PtZr3 [Cmcm]; r2SCAN meta-GGA; volume: 21.3 Å³ per atom
ScWMo [Imma]; r2SCAN meta-GGA; zz component of the Sc electric-field-gradient tensor in its principal axis system: 0.27 ×10²¹ V/m²; Sc quadrupolar asymmetry parameter ηQ: 0.98; Sc NQCC (absolute value): 1.44 MHz; position of the highest-frequency peak in the scandium NQR spectrum: 0.277 MHz; zz component of the W electric-field-gradient tensor in its principal axis system: -14.4 ×10²¹ V/m²; W quadrupolar asymmetry parameter ηQ: 0.10
Sn2InK6 [R-3m]; r2SCAN meta-GGA; average imaginary part of the interband relative permittivity (800–2500 nm): 10
Sn2GeS4 [P2_1/c]; r2SCAN+rVV10; average Bader volume per Sn atom: 24.5 Å^3; average Bader volume per Ge atom: 12.7 Å^3; average Bader volume per S atom: 28.3 Å^3
UPtNi2O8 [Cmmm]; r2SCAN+U; dNN(Pt–O): 1.92 Å; dNN(Ni–O): 1.98 Å; dNN(U–O): 1.98 Å
Au4RuSc5 [P4/mmm]; r2SCAN meta-GGA; worst-axis ρ0λ: 11.5 ×10⁻¹⁶ Ω m²
C14H14F2N2NiO10S2 [P-1]; r2SCAN+rVV10; Ni NQCC (absolute value): 15.5 MHz; position of the highest-frequency peak in the nickel NQR spectrum: 8.16 MHz; zz component of the S electric-field-gradient tensor in its principal axis system: -2.15 ×10²¹ V/m²; S quadrupolar asymmetry parameter ηQ: 0.85; S NQCC (absolute value): 3.61 MHz; position of the highest-frequency peak in the sulfur NQR spectrum: 2.01 MHz
PuCeK2O6 [Fm-3m]; r2SCAN meta-GGA; enthalpy of formation: -2.79 eV per atom
ordered Cs1.5Na0.5NpTe3 [C2/m]; r2SCAN+rVV10; zz component of the Na electric-field-gradient tensor in its principal axis system: 0.198 ×10²¹ V/m²; Na quadrupolar asymmetry parameter ηQ: 0.69; Na NQCC (absolute value): 0.498 MHz; position of the highest-frequency peak in the sodium NQR spectrum: 0.268 MHz
NbLaSi3 [P6_3/mmc]; r2SCAN meta-GGA; La 5d PDOS per atom integrated over occupied states: 2.2; La 5d-band center vs. EF (occupied states): -3.32 eV; La 4f PDOS per atom integrated over occupied states: 0.2; La 4f-band center vs. EF (occupied states): -1.58 eV; Nb 4d PDOS per atom integrated over occupied states: 4.4; Nb 4d-band center vs. EF (occupied states): -2.38 eV
Fe2Y2Ba4O11 [Pmc2_1]; r2SCAN+U; band gap pressure coefficient: -24.4 meV/GPa; theoretical band gap volume deformation potential: 2.44 eV; theoretical V(∂Eg^dir/∂V): -1.61 eV; d ln μ/d ln V of the magnetic moment μ: 0.16; bulk modulus (K): 99.9 GPa
Au4La2Ge3Sb [P-4m2]; r2SCAN meta-GGA; unscreened intraband plasma energy: 3.42 eV; lowest principal unscreened plasma frequency: 2.71 eV; energy of the lowest plasmon mode: 12.52 eV; −ε′/ε″ (633 nm): 0.01; fraction of incident sunlight absorbed by an opaque specimen: 42 %; T_lum (film thickness 10 nm): 21 %
Ni5Th [P6/mmm]; r2SCAN meta-GGA; CIE L*: 84; color coordinate a*: -1; b*: 7; C* value in CIELAB color space: 7
SnAuPdRh [Pmmm]; r2SCAN meta-GGA; zz component of the Sn electric-field-gradient tensor in its principal axis system: 8.75 ×10²¹ V/m²; Sn quadrupolar asymmetry parameter ηQ: 0.36
Cs2AgAmI6 [Fm-3m]; r2SCAN+rVV10; saturation magnetic polarisation Js: 0.16 T; spin polarization P at the Fermi energy: 100 %
MnSO4F [P-1]; r2SCAN+U; band gap pressure coefficient: -8.5 meV/GPa; theoretical band gap volume deformation potential: 0.41 eV; theoretical V(∂Eg^dir/∂V): -0.44 eV; d ln μ/d ln V of the magnetic moment μ: 0.10; bulk modulus (K): 48.0 GPa
Fe5YP3 [Pnma]; r2SCAN meta-GGA; bulk modulus B0: 127 GPa
ScCeSi [I4/mmm]; r2SCAN meta-GGA; unscreened intraband plasma energy: 1.90 eV; lowest principal unscreened plasma frequency: 1.38 eV; energy of the lowest plasmon mode: 13.67 eV; fraction of incident sunlight absorbed by an opaque specimen: 52 %; T_lum (film thickness 10 nm): 29 %; width of the hyperbolic frequency range: 0.00 eV
Au2Cu3Mn [Fddd]; r2SCAN meta-GGA; enthalpy of formation: -0.10 eV per atom
V2IrBaO8 [P-3]; r2SCAN meta-GGA; maximum spin moment within an atomic sphere: 0.45 μ_B
TiZr2N3 [I4/mmm]; r2SCAN meta-GGA; Zr 4d PDOS at EF (states/eV/Zr atom): 0.41; Ti 3d PDOS at EF (states/eV/Ti atom): 1.05; N 2p PDOS at EF (states/eV/N atom): 0.11
C5H4N2O5Sr [P2_1/c]; r2SCAN+rVV10; bulk modulus B0: 51 GPa
Rh3EuGe7 [R-3c]; r2SCAN meta-GGA; Eu 5d PDOS at EF (states/eV/Eu atom): 0.14; Eu 4f PDOS at EF (states/eV/Eu atom): 2.26; Rh 4d PDOS at EF (states/eV/Rh atom): 0.20; Ge 4s PDOS at EF (states/eV/Ge atom): 0.030; Ge 4p PDOS at EF (states/eV/Ge atom): 0.16
Al3IrZr2 [P6_3/mmc]; r2SCAN meta-GGA; ratio of absorption cross-section to particle volume for a small sphere suspended in water at wavelengths of 400 to 700 nm: 14 μm²/μm³; ratio of absorption cross-section to particle volume for a small sphere suspended in water at wavelengths of 700 to 1350 nm: 4.7 μm²/μm³